{"formula": "germanium", "case": "(Bi_Ge + P_Ge) complex, total magnetization (μB): 1 for q = +1, 0 for q = 0", "xc": "DD-r2SCAN", "remark": "one charge is never the lowest (negative U); it has rearranged away from the named sites; one vibration describes it poorly; from an extrapolated curve; such barriers missed their lab check, and real ones can be far lower", "electron capture barrier Eb (classical, CCD, initial charge state q = +1) [eV]": 0.02, "Marcus-theory energy barrier to electron capture, initial charge +1 [eV]": 0.00, "Marcus barrier for hole capture in charge state 0 [eV]": 0.04}
{"formula": "reaction Mo(Cp)* + O* → Mo* + cyclo[CH(O)CHCHCHCH]* on Mo(110)", "xc": "harmonic transition-state theory on rev-vdW-DF2", "remark": "this method missed its lab check on barriers; an adsorbate's ring lies on the surface, and has nearly left its metal; the saddle has no imaginary mode on a rigid slab; the saddle is only one stage's, and another may be higher; a lower path, on which other bonds change too, may exist; the barrier may be far too high, as the path may not begin at the reactant's lowest pose; DFT didn't follow the whole path", "log10 k_fwd (s⁻¹ per site, unit coverages) at 200 °C": -12.5, "log10 k_fwd (s⁻¹ per site, unit coverages) at 300 °C": -8.2, "log10 k_fwd (s⁻¹ per site, unit coverages) at 400 °C": -5.2}
{"formula": "surface decomposition of HCO* to CO* + H* on the Al termination of Ni2Al3(10-11)", "xc": "RPBE//rev-vdW-DF2", "remark": "a much lower path may exist", "activation energy from the adsorbed reactant [eV]": 1.32}
{"formula": "clean Al(111) single-crystal surface", "case": "ordered monolayer of the alkyne C6H10 (R-C≡CH → RCC* + ½ H2, R = butyl), packing density 4.15 molecules/nm², 2 per supercell", "xc": "optB88-vdW on rev-vdW-DF2 geometries", "remark": "not checked against measurements; a thicker slab binds a little more weakly", "energy of reaction per attached molecule starting from the unfunctionalised substrate and the gas (negative if downhill) [eV]": -1.01}
{"formula": "CH3OH* → CH3O* + H* step on the (10-15) facet of Ru precovered with 1.2 DMPD per nm²", "case": "1.69 nm² cell, dmpd: 2,4-dimethylpentadienyl", "xc": "optB88-vdW//rev-vdW-DF2", "remark": "the same calculation in rev-vdW-DF2 missed its lab check on clean surfaces' barriers", "activation energy from the adsorbed reactant [eV]": 0.47, "ETS − E(separately adsorbed products) [eV]": 1.26}
{"formula": "H interstitial near the interface of a-SiO2 and the (-201) face of β-phase Ga2O3", "case": "d = 1.5 Å from interface 2 into a-SiO2, bonding: 1 O (q = +1), 1 Ga (q = -1)", "xc": "HSE06", "remark": "one site in one model; the H stays a proton, with its electrons on the stack's own atoms; this method missed its lab check", "spacing of the (q/q−1) and (q+1/q) charge transition levels, U_eff = ε(q/q−1) − ε(q+1/q), at q = 0 [eV]": -1.67}
{"formula": "HF/HCl-driven aqueous cleavage of the Si-O bond in the SiO_xN_y model cluster Si(NH2)3-OSiH3", "case": "associative route in 1 M pre-associated etchant with 3 extra explicit solvent waters", "xc": "ωB97M-V/C-PCM//B3LYP-D4", "remark": "this method missed its lab check", "Gibbs free energy of the fourth transition state (H transfer) relative to the separated reactants at 25 °C [kJ mol⁻¹]": -69.3, "Gibbs free energy of the fourth intermediate (adduct) relative to the separated reactants at 25 °C [kJ mol⁻¹]": -68.8, "Gibbs free energy change from the separated reactants to the product complex at 25 °C [kJ mol⁻¹]": -151.5}
{"formula": "clean Ni(111) single-crystal surface", "case": "ordered monolayer of the alkyne C14H26 (R-C≡CH → RCC* + ½ H2, R = dodecyl), packing density 5.5 molecules/nm², 2 per supercell", "xc": "rev-vdW-DF2", "remark": "not checked against measurements; uncertain by about 0.2 μB", "change in spin moment of the ferromagnetic slab upon adsorption [μB per molecule]": -1.2}
{"formula": "(101) surface of α-cristobalite SiO2 with a single-silanol density of 4.9 nm⁻²", "case": "N atom (in a molecule with no bond to the surface; bonded to 2 H and N; accepting an H bond from O, donating an H bond to O) of intact adsorbed Me2NNH2, adsorbed at an areal density of 0.61/nm²", "xc": "r2SCAN on r2SCAN+rVV10 geometries", "Bader effective charge of nitrogen in the ground state [e]": -0.79, "final-state Bader charge of N, including the core-hole charge [e]": -0.91, "Bader electron gain ΔN of the adsorbate in response to core ionization (overestimates the transferred charge)": 0.12}
{"formula": "hydroxylated alpha-phase Al2O3 (0001) with 15.3 × 10¹⁴ bridging OH groups per cm²", "case": "O atom (in a molecule with no bond to the surface; bonded to C and Si; one of 4 alike) of intact adsorbed Si(OEt)4, adsorbed at an areal density of 0.73/nm²", "xc": "HSE06 ΔSCF on r2SCAN+rVV10 geometries", "remark": "not checked against measurements", "O 1s CLS (ref. O bonded to C and Si in Si(OEt)4 gas) [eV]": -0.54}
{"formula": "Re_2 cluster on the clean AlN(10-10) surface", "case": "minimum-energy piled-up or vertical arrangement", "xc": "r2SCAN+rVV10", "shortest Re-Re bond length in the cluster [Å]": 2.16, "d_min(N_surf) [Å]": 2.18, "net atomic charge summed over the cluster, Bader method [e]": -0.23, "Hirshfeld net spin population N↑ − N↓ of the cluster [μB]": 2.1, "adhesion energy relative to the free cluster frozen in its supported geometry (positive = bound) [eV]": 4.50}
{"formula": "solid Fe(C5H4SiMe3)2 (C5H4SiMe3 has SMILES C[Si](C)(C)c1cc[cH-]c1)", "case": "molecular crystal, space group P21/c, Z = 2 in the primitive cell", "xc": "rev-vdW-DF2", "remark": "this method missed its lab check on differences between like compounds; this functional's sublimation energies depend on the pseudopotentials", "solid-to-gas enthalpy change at 298 K [kJ mol⁻¹]": 111.5}
{"formula": "hydroxylated monoclinic ZrO2(-111), with 4.5 bridging OH per nm²", "case": "surface Zr atom (bonded to 6 O; 1.8 Å below the adsorbate-free surface's top heavy atom) beside intact adsorbed Ta(NMe2)5, coverage 0.75 per nm²", "xc": "PBEsol ΔSCF on r2SCAN+rVV10 geometries", "remark": "its lab check passed, but had no case like this; its calibration, in a metal, may not carry over; at best metastable, as a reacted form is lower; a bond of the surface opens; less sure, as electrons probably drifted into a level that the hole pulls down; less sure for a transition metal in a compound", "Zr 3d5/2 core ionization energy (relative to the vacuum level of the surface with no adsorbate, calibrated using one experimental peak) [eV]": 185.80}
{"formula": "polar orthorhombic hafnia", "sg": "Pca2_1", "case": "W_Hf, total magnetization (μB): 1 for q = +1, 2 for q = 0", "xc": "r2SCAN + one-dimensional multiphonon theory with HSE06 coupling", "remark": "other routes probably dominate; such values missed their lab check badly, and real capture can be far faster", "direct NMP electron capture cross section, 300 K, charge state +1 [cm²]": 6.7e-19}
{"formula": "O on N's site with added H near the interface of pseudomorphic Al0.25Ga0.75N on GaN(0001)", "case": "3.4 Å into the Al0.25Ga0.75N from interface 1, the Ga face, (0001), of GaN against Al0.25Ga0.75N", "xc": "HSE06", "remark": "one site in one model; its depth differs with its charge; not checked against measurements", "H binding energy Eb (free-atom reference, EF at the GaN VBM, positive = bound) [eV]": 2.76, "binding energy with respect to free atomic hydrogen for a mid-gap Fermi level in GaN (positive means favourable) [eV]": 1.15}
{"formula": "gas-phase ligand exchange AlF3 + Al(N(CH3)2)3 → Al(N(CH3)2)F2 + Al(N(CH3)2)2F", "xc": "r2SCAN-D4//ωB97X-D3(BJ)", "remark": "not checked against measurements", "ΔH of reaction at 298 K [kJ mol⁻¹]": -25.8}